BaHfSe3 (I4/mcm) by r2SCAN -> V/N 27.8 Å³/atom